AM05 predicts that Nb2MoRh (space group #225) has a ΔE_f of -0.20 eV atom⁻¹.
MACE-MPA-0 (machine-learned potential) gives Sc2ZrZn6 (space group #191) a ΔE_f of -0.35 eV atom⁻¹.
DFT-r2SCAN gives InGa2AlAsSb3 (space group #8) a ΔE_f of -0.29 eV atom⁻¹.
DFT-HSE06 predicts that NaAgSe (space group Cmme) (remark: doubtful: it includes the strain energy of another functional's geometry) has a ΔE_f of -0.70 eV atom⁻¹.
DFT-HSE06 gives VMoNi10 (space group P-1) a ΔE_f of 0.07 eV atom⁻¹.
rVV10 gives GdHBr2 (space group #194) a ΔE_f of -1.76 eV atom⁻¹.
vdW-DF-cx predicts that LaRuSi (space group #129) has a ΔE_f of -0.75 eV atom⁻¹.
LAK gives Rb2HfCl2I4 (space group #12) (remark: doubtful: it includes the strain energy of another functional's geometry) a ΔE_f of -1.80 eV atom⁻¹.
r2SCAN-L predicts that YSc2Ni3 (space group P4/mmm) (remark: doubtful: it includes the strain energy of another functional's geometry) has a ΔE_f of -0.43 eV atom⁻¹.
DFT-r2SCAN predicts that InGa2AlAs4 (space group #160) has a ΔE_f of -0.46 eV atom⁻¹.
TM gives CdGaAlSTe3 (space group P1) a ΔE_f of -0.46 eV atom⁻¹.
DFT-PBEsol predicts that InAl2PAs2 (space group #71) has a ΔE_f of -0.18 eV atom⁻¹.
optPBE-vdW gives Hf2V3Mn (space group #166) a ΔE_f of -0.15 eV atom⁻¹.
DFT-PBEsol predicts that CaMgW2O8 (space group #82) has a ΔE_f of -2.53 eV atom⁻¹.
DFT (LDA) predicts that Zr2NbIr (space group Ama2) has a ΔE_f of -0.45 eV atom⁻¹.
DFT-HSE06 predicts that zinc-blende AlP (space group #216) (remark: doubtful: it includes the strain energy of another functional's geometry) has a ΔE_f of -0.73 eV atom⁻¹. Experiment gives it a formation enthalpy of -166.5 kJ/mol (single crystal, 298 K).
PET-OMat-S (machine-learned potential) gives YAu2In2 (space group I4/mmm) a ΔE_f of -0.51 eV atom⁻¹.
DFT-HSE06 gives PtMnS4 (space group #10) (remark: not the ground state; doubtful: it includes the strain energy of another functional's geometry) a ΔE_f of -0.48 eV atom⁻¹.
DFT-r2SCAN gives NaHg2GaTe4 (space group #121) a ΔE_f of -0.44 eV atom⁻¹.
r2SCAN+rVV10 predicts that Co2B (space group #140) has a ΔE_f of -0.21 eV atom⁻¹.
DFT-HSE06 predicts that HfMgAl2 (space group #123) has a ΔE_f of -0.29 eV atom⁻¹.
OFR2 gives MgY2ScC (space group P4/mmm) a ΔE_f of -0.36 eV atom⁻¹.
DFT-r2SCAN predicts that BeHgZn3S5 (space group R3m) has a ΔE_f of -0.82 eV atom⁻¹.
MS-PBEl gives Sr2Au (space group #58) a ΔE_f of -0.55 eV atom⁻¹.
DFT (LDA) gives MnFeAgAl3 (space group #139) (remark: doubtful: it includes the strain energy of another functional's geometry) a ΔE_f of -0.25 eV atom⁻¹.
DFT-HSE06 gives WMo2 (space group #63) (remark: doubtful: it includes the strain energy of another functional's geometry) a ΔE_f of 0.00 eV atom⁻¹.
DFT-PBEsol gives NiAs-type MgSe a ΔE_f of -1.26 eV atom⁻¹. In the lab, MgSe (phase not stated) shows a formation enthalpy of -272.9 kJ/mol.
optPBE-vdW predicts that Ti3TaIn2 (space group P-3m1) has a ΔE_f of -0.10 eV atom⁻¹.
DFT-PBEsol gives Ti3Zn2In (space group #65) a ΔE_f of -0.21 eV atom⁻¹.
DFT-r2SCAN predicts that Ba2Zn4Bi3P (space group #21) has a ΔE_f of -0.44 eV atom⁻¹.
MACE-MPA-0 (machine-learned potential) predicts that Al5As2Sb3 (space group #160) has a ΔE_f of -0.26 eV atom⁻¹.
BEEF-vdW gives YMn2Pb2 (space group #139) (remark: not the ground state) a ΔE_f of 0.18 eV atom⁻¹.